Zr3PdNi3P4 (Pm) (on the lattice of Zr3PdNi3As4) was studied in PBEsol+DMFT, where its maximum long-time d-shell magnetic moment in the paramagnetic phase equals 0.032 μ_B, its largest instantaneous d-electron local moment equals 1.006 μ_B and its quasiparticle mass enhancement equals 1.139.
Within PBEsol+DMFT, MoRe2B4 (Immm) is found to have a maximum long-time d-shell magnetic moment in the paramagnetic phase of 0.106 μ_B, a largest instantaneous d-electron local moment of 1.738 μ_B and a quasiparticle mass enhancement of 1.035.